DFT results

Zr₃Fe₂Rh (space group P4/mmm, #123)
functional: DFT-PBEsol
bulk modulus B_0: 167 GPa

La₂PbCl₂ (space group P-3m1, #164), neutral interstitial Cl (Clᵢ), vs. pure elements, 30 atoms/cell
functional: DFT (LDA)
remark: doubtful: it includes the strain energy of another functional's geometry
defect formation enthalpy ΔH_f: -2.54 eV